| Formula | Space group | Case | measured | Method | Result |
|---|---|---|---|---|---|
| CaCdSi | No. 129 | - | - | DFT-LDA | density of states within about 0.2 eV of the Fermi level 0.228 states/eV per atom |
| SrMg2Y | P4/mmm | - | - | HSEsol | density of states within about 0.2 eV of the Fermi level 0.860 states/eV per atom; mean Fermi velocity 3.779 10⁵ m/s |
| Mo3Pb | No. 223 | - | - | HSE | density of states within about 0.2 eV of the Fermi level 0.539 states/eV per atom; shear modulus (Hill average) 99.13 GPa; Young's modulus (Hill average) 260.2 GPa; elastic constant C11 396.3 GPa; elastic constant C12 148.3 GPa; elastic constant C44 85.33 GPa |
| Mg2Pd3Sb | No. 164 | - | - | GGA-PBEsol | density of states within about 0.2 eV of the Fermi level 0.347 states/eV per atom |
| RuSn2 | I4/mcm | +0.8% biaxial strain in the (100) plane | - | HSE | density of states within about 0.2 eV of the Fermi level 0.460 states/eV per atom; energy relative to the unstrained cell 1.961 meV/atom; mean in-plane stress, positive in tension 2.074 GPa |
| Ag | Fm-3m | +1.6% uniaxial strain along [111], other dimensions held | unstrained Ag (Fm-3m): plasma energy = 9.2 eV (Drude plasma energy), plasma energy = 9 eV, plasma energy = 9 eV (approximate, Drude plasma energy) | WC | density of states within about 0.2 eV of the Fermi level 0.273 states/eV per atom; mean Fermi velocity 13.95 10⁵ m/s; Drude plasma energy (mean over directions) 8.990 eV; Drude plasma energy (in the basal plane) 9.007 eV; Drude plasma energy (along c) 8.958 eV; resistivity times mean free path, ρλ (mean over directions) 8.638 10⁻¹⁶ Ω m² |
| TaNiCu2 | No. 123 | - | - | HISS | density of states within about 0.2 eV of the Fermi level 0.479 states/eV per atom; mean Fermi velocity 4.787 10⁵ m/s |
| Ni2CoIn3 | Cmmm | - | - | HISS | density of states within about 0.2 eV of the Fermi level 0.346 states/eV per atom |
| Al4NP2Bi | P-4m2 | - | - | r²SCAN | density of states within about 0.2 eV of the Fermi level 0.072 states/eV per atom |
| TiTe2 | No. 186 | +4.5% biaxial strain in the (0001) plane | - | LDA (VWN) | density of states within about 0.2 eV of the Fermi level 0.614 states/eV per atom |
| CdI2-type PdTe2 | - | +2% uniaxial strain along [11-20] | - | HSE | density of states within about 0.2 eV of the Fermi level 0.387 states/eV per atom; mean Fermi velocity 6.937 10⁵ m/s; energy relative to the unstrained cell 2.817 meV/atom; uniaxial stress, positive in tension 1.873 GPa |
| AgCu2Bi | No. 59 | on the lattice of InCu2Bi | - | r²SCAN | density of states within about 0.2 eV of the Fermi level 0.430 states/eV per atom |
| PbGe2Si7 | R3m | - | - | r²SCAN | density of states within about 0.2 eV of the Fermi level 0.098 states/eV per atom |
| Zr4CN3 | Pm | on the lattice of Nb4CN3 | - | HSE | density of states within about 0.2 eV of the Fermi level 0.264 states/eV per atom |
| WC-type MoP | - | - | - | GW (G0W0@PBEsol) | density of states within about 0.2 eV of the Fermi level 0.406 states/eV per atom; mean Fermi velocity 6.261 10⁵ m/s |
| D022 VAl3 | No. 139 | - | - | WC | density of states within about 0.2 eV of the Fermi level 0.250 states/eV per atom; mean Fermi velocity 2.000 10⁵ m/s |